MACE-MPA-0 (machine-learned potential) predicts that Ba2ZnO3 in C2/c has a formation energy of -2.31 eV/atom.

PET-OMAD-S (machine-learned potential) gives Sc4Hf4Bi3As in I4mm a formation energy of -0.57 eV/atom.

HSE06 gives Ir5CuAl4 in P4/mmm (remark: doubtful: it includes the strain energy of another functional's geometry) a formation energy of -0.93 eV/atom.

rev-vdW-DF2 gives Bi6Se2S4Te3 in Cm a formation energy of -0.32 eV/atom.

HSE06 gives Cs4K4TeSe3 in I4mm a formation energy of -1.17 eV/atom.

r2SCAN+D3(BJ)-ATM predicts that CaZn2Si2 in I4/mmm has a formation energy of -0.35 eV/atom.

HSE06+D3(BJ) gives a sheet of ordered GaSe0.75S0.25 in C2/m (number of layers: 1) (remark: doubtful: it includes the strain energy of another functional's geometry) a formation energy of -0.63 eV/atom.

PET-OMAD-S (machine-learned potential) gives Mg2Rh5B4 in Fmmm a formation energy of -0.44 eV/atom.

PBEsol gives LiTlSSe in I212121 a formation energy of -0.62 eV/atom.

r2SCAN+D3(BJ) gives Ca2Mn3ReO16 in Cm a formation energy of -1.78 eV/atom.

PET-MAD-S 1.6 (machine-learned potential) predicts that SnPbCd8Se2Te8 in Cmmm has a formation energy of -0.45 eV/atom.

PET-MAD-S 1.6 (machine-learned potential) predicts that HfTiCu in P4/nmm has a formation energy of -0.13 eV/atom.

WC predicts that Au2AsPO8 in P-4 has a formation energy of -0.93 eV/atom.

PBEsol predicts that SnGe3Si3 in R3m has a formation energy of 0.07 eV/atom.

PBEsol gives Ru4Ir4Ni in I4/mmm a formation energy of 0.00 eV/atom.

vdW-DF-cx predicts that HfTaSi in I4/mmm has a formation energy of -0.68 eV/atom.

PBEsol gives Ba3Sr3BiSb2Cl3 in Cm a formation energy of -1.57 eV/atom.

HSE06 predicts that SnSi3CGe3 in Pmm2 has a formation energy of 0.29 eV/atom.

HSE06 predicts that OsBiSe in P21/c has a formation energy of -0.09 eV/atom.

HSE06 gives Ag2AsSe3 in Imm2 (remark: doubtful: it includes the strain energy of another functional's geometry) a formation energy of -0.14 eV/atom.

HSE06 predicts that MgSnGe2O6 in R3 (remark: doubtful: it includes the strain energy of another functional's geometry) has a formation energy of -1.80 eV/atom.

r2SCAN gives Hf2ZrNi3PdAs4 in Cm a formation energy of -0.78 eV/atom.

r2SCAN+D3(BJ) predicts that PtTa2S4Se2 in C2/m has a formation energy of -0.98 eV/atom.

Experiment gives VN (face centred cubic, Fm-3m) a formation enthalpy of -218 kJ/mol. HSE06 gives vanadium(III) nitride (VN) in I41md (remark: doubtful: it includes the strain energy of another functional's geometry) a formation energy of -1.29 eV/atom.